Computed values

1. zinc blende aluminium phosphide in F-43m, titanium-on-aluminum substitution (Ti_Al): DD-RSH-CAM (remark: this method missed its lab check on levels) emission linewidth at 300 K for electron capture by the +1 charge state 0.30 eV
2. gas-phase dissociative electron attachment e⁻ + AcOtBu → (CH3)3COCO⁻ + CH3, parent molecule: tert-butyl acetate: r2SCAN-D4//ωB97X-D3(BJ) (remark: not checked against measurements) thermochemical threshold at 0 K 2.53 eV
3. zinc blende SiGe in F-43m, hydrogen interstitial (H_i), chemically ordered alloy, defect charge -1, point group C_3v: HSE06 at r2SCAN's lattice H–Si bond length at the defect (64-site supercell, single k-point) 1.603 Å
4. electron-impact fragmentation of RuHF3 gas into the cation RuF3⁺ and the atomic anion H⁻: B2GP-PLYP-D3(BJ)//ωB97X-D3(BJ) (remark: not checked against measurements; a ground state's spin is unsure) thermochemical threshold at 0 K 12.31 eV
5. initially bare monoclinic ZrO2 (-111) surface after exchanging 6.8 O nm⁻² for 2 F apiece, surface unit cell of 1.33 nm²: rev-vdW-DF2//r2SCAN+rVV10 shift of the vacuum level from the unmodified surface, relative to the potential deep in the slab 2.07 eV
6. hydrogen–barium neutral-atom pair in isolation, collision: head-on, energy: CM frame, electronic state: lowest found: scalar-relativistic CCSD(T) (remark: not checked against measurements) distance of closest approach r0 at E = 1 eV 1.492 Å, distance of closest approach r0 at E = 3 eV 1.355 Å, distance of closest approach r0 at E = 10 eV 1.109 Å, distance of closest approach r0 at E = 30 eV 0.852 Å, distance of closest approach r0 at E = 100 eV 0.586 Å, distance of closest approach r0 at E = 300 eV 0.3752 Å
7. Ru(0001) surface with a monolayer of hydrogen adsorbed at fcc hollow sites, C atom (in C11H24HfN3, which has no bond to the surface; bonded to 3 H and N; 7.1 Å above the adsorbate-free surface's top heavy atom; one of 5 alike) of reacted HfCp(NMe2)3 (turned into C11H24HfN3 (with H from the slab, with no bond to the surface)), areal coverage of 0.99 per square nanometer: r2SCAN+rVV10 (remark: other products may be lower) shortest C–H bond length 1.09 Å, maximum C–H bond length 1.10 Å, carbon–nitrogen bond length 1.45 Å
8. amorphous indium gallium zinc oxide with an atomic ratio of In:Ga:Zn = 4:2:3, In atom (bonded to 5 O; to 6 O without the defect; 2.46 Å from the defect) at an O vacancy holding two H (charge +2; as one H on metal and a hydroxyl; the missing O was bonded to 1 In, 1 Ga and 2 Zn; nearest metals Ga at 1.8 Å, Zn at 2.1 Å, In at 2.5 Å, Zn at 2.9 Å and Zn at 3.5 Å): LAK on r2SCAN geometries (remark: such values missed their lab check, which had only other elements; a learned potential made the glass) ¹¹⁵In NMR quadrupolar coupling parameter C_Q 269 MHz
9. zero-bias MIM junction of FE Hf0.5Zr0.5O2(111) (Pca2_1) with Ru(0001) on both sides, 6 cation planes thick, ordered alloy, hcp Ru strained to fit the film, abrupt single-domain model, polarization counted from cubic fluorite, with 1/2 O added and 1/2 H added for each outermost cation at its top interface, at the bottom electrode: r2SCAN+rVV10 (remark: this method missed its lab check; includes any change in the interface's bonding) switching-induced shift of the electron injection barrier (P away from minus toward the electrode) -0.09 eV, change in electron barrier height on polarisation reversal (away from the electrode minus towards it, rescaled to a thick film) -0.08 eV, effective screening length of the electrodes -0.011 Å
10. gas-phase reaction Rh(MeCp)(C4H6) → Rh(MeCp) + butadiene, C4H6: butadiene: ωB97M(2)//PBE0-D3(BJ) (remark: not checked against measurements) ΔH_diss(298 K) of the bond 371.6 kJ/mol
11. (CH3)3CNH adsorbed on Si-terminated tetragonal MoSi2(112): rev-vdW-DF2 net Bader charge of the adsorbate -0.74 e, adsorption-induced work function shift Δφ for a surface area of 1.24 nm² per adsorbate -0.41 eV, maximum harmonic vibrational wavenumber of the adsorbate 3429 cm⁻¹
12. anatase TiO2 supercell of 16 formula units with 2 Ti replaced by In and 1 O vacancy, Pm-symmetry configuration, lowest in energy of those found, stress σ = 0: r2SCAN+rVV10 (remark: not checked against measurements) average bond length dav of Ti 1.939 Å, shortest Ti bond length 1.755 Å, effective coordination number of Ti 5.8, maximum deviation of titanium from its ideal crystallographic position 0.28 Å, average bond length dav of In 2.092 Å, shortest In bond length 2.036 Å
13. gaseous ClNO, name: nitrosyl chloride: binary-encounter-Bethe (BEB) theory on Hartree-Fock orbitals with an ωB97M-V threshold (remark: not checked against measurements) rate coefficient for ionization by electron impact (Maxwell–Boltzmann distribution, k_BT_e = 2 eV) 9.1e-17 m³/s, rate coefficient for ionization by electron impact (Maxwell–Boltzmann distribution, k_BT_e = 3 eV) 8.9e-16 m³/s, rate coefficient for ionization by electron impact (Maxwell–Boltzmann distribution, k_BT_e = 5 eV) 6.5e-15 m³/s, rate coefficient for ionization by electron impact (Maxwell–Boltzmann distribution, k_BT_e = 10 eV) 3.7e-14 m³/s
14. amorphous In-Ga mixed oxide with a molar In-to-Ga ratio of 1:1, O atom (bonded to 1 In and 3 Ga at 1.92 to 2.19 Å), pristine, quenched model 1: HSE06 on r2SCAN geometries (remark: such values missed their lab check; a learned potential made the glass; the sign means little, as η is near 1) ¹⁷O NMR quadrupolar coupling parameter C_Q 1.59 MHz
15. otherwise H-covered AlN(0001), reaction NH2* + H* → NH3(g) (recombinative desorption) at two neighbouring top atoms (Al-NH2 and Al-H), H on three top atoms in four, 1.00 nm² cell: r2SCAN+rVV10 (remark: this method missed its lab check on barriers; the path was followed in a higher electronic state; the surface rearranged as it relaxed) Ea 2.59 eV, reverse barrier height measured from the adsorbed product state 0.78 eV, overall barrier height including desorption, max(Ej − Ei) over all states i and later states j 4.22 eV
16. reaction NbH3Cp2* → NbH2Cp2* + H* on Si-terminated NbSi2(10-12): RPBE//rev-vdW-DF2 (remark: the surface itself rearranges) activation energy from the adsorbed reactant 0.78 eV, transition-state energy referenced to the vapour-phase reactant 0.62 eV
17. gaseous LaMeCl2, name: dichloro(methyl)lanthanum: ωB97X-D3(BJ) La-C internuclear distance 2.459 Å, distance from central La to ligand Cl 2.607 Å, ∠C–La–Cl 111 degrees, angle subtended at La by two Cl atoms 121 degrees
18. gas-phase reaction Ti(nPr)4 → TiH(nPr)3 + propene: ωB97M-V (remark: not checked against measurements; the saddle lies below the separated products) one-step enthalpic barrier at 298 K 109.7 kJ/mol, single-step Gibbs free energy barrier at 298 K and 1 bar 119 kJ/mol, single-step Gibbs free energy barrier at 500 K and 1 bar 122 kJ/mol, single-step Gibbs free energy barrier at 700 K and 1 bar 125 kJ/mol, ΔS^‡ for one step at 298 K, 1 bar -30 J/(mol K)
19. interstitial platinum within the layer of free-standing single-layer 2H-MoS2: rev-vdW-DF2 (remark: the same atoms are lower as another defect; such values missed their lab check) (+/2+) level relative to the valence band maximum -0.25 eV, (+/2+) level's depth below the conduction band minimum 1.97 eV, vacuum-aligned ε(+2/+1) -6.41 eV, (0/+) level relative to the valence band maximum 0.80 eV, donor ionization energy (0/+) 0.93 eV, vacuum-aligned ε(+1/0) -5.36 eV
20. gas-phase silylation Al(CH3CH(CH3)O)(CH3)2 + SiH4 → Al(CH3CH(CH3)O)(SiH3)(CH3) + CH4: transition-state theory with Eckart tunneling on PBE0-D3(BJ)//ωB97X-D3(BJ) (remark: not checked against measurements) log10(k∞/cm³ molecule⁻¹ s⁻¹) at 100 °C -30.8, log10(k∞/cm³ molecule⁻¹ s⁻¹) at 200 °C -27.3, log10(k∞/cm³ molecule⁻¹ s⁻¹) at 300 °C -24.9, log10(k∞/cm³ molecule⁻¹ s⁻¹) at 400 °C -23.1
21. gaseous ZnMe(OSiMe3): PBE0-D3(BJ) Zn-C bond distance, center to ligand 1.902 Å, Zn-O bond distance, center to ligand 1.755 Å, IAO atomic charge at the Zn center 1.29 e, q(Zn) of the central atom from Bader analysis 1.00 e
22. F_O in a-Ga2O3, in place of an O atom that had three Ga nearest neighbors at 1.81, 1.89 and 1.90 Å: DD-PBE0 (remark: a learned potential made the glass; not checked against measurements; one site in one model) energy of the oxygen vacancy filling reaction with half a molecule of F2 (defect charge 0 unfilled and +1 filled, Fermi level at the conduction band minimum, negative if favoured) -2.80 eV, energy of the oxygen vacancy filling reaction with half a molecule of F2 (defect charge +2 unfilled and +1 filled, Fermi level at the conduction band minimum, negative if favoured) -6.93 eV
23. BHF2 adsorbed on the Mo(111) surface: RPBE//rev-vdW-DF2 (remark: the same calculation in rev-vdW-DF2 missed its lab check on binding energies) Gibbs adsorption energy within the harmonic approximation at 200 °C and 10 Pa 0.61 eV, Gibbs adsorption energy within the harmonic approximation at 300 °C and 10 Pa 0.86 eV, Gibbs adsorption energy within the harmonic approximation at 400 °C and 10 Pa 1.11 eV
24. rutile TiO2 with 4 Ti replaced by Ge in a supercell of 8 formula units, single SQS, relaxed to zero stress: r2SCAN+rVV10 (remark: not checked against measurements) reaction energy for formation from 0.5 TiO2 (rutile) + 0.5 GeO2 (rutile) 71.1 meV per formula unit